Calculated properties

DFT-PBE run on Al2In2YN5 in Cm, #8 finished: average distance from the In site to its 6 nearest neighbors = 2.572 angstrom
DFT-PBE run on Sc5InN6 in C2/m finished: average distance from the In site to its 6 nearest neighbors = 2.333 angstrom
DFT (LDA) run on ZrHfIn4Si2O14 in Cm, #8 finished: average distance from the In site to its 6 nearest neighbors = 2.183 angstrom
PBE+D3(BJ) run on AgH4InO4 in P2/m, #10 finished: average distance from the In site to its 6 nearest neighbors = 2.194 angstrom
DFT-PBE run on InLiK4F8 in C2/m, #12 finished: average distance from the In site to its 6 nearest neighbors = 2.088 angstrom
DFT-PBEsol run on InSc2YN4 in P2/m, #10 finished: average distance from the In site to its 6 nearest neighbors = 2.364 angstrom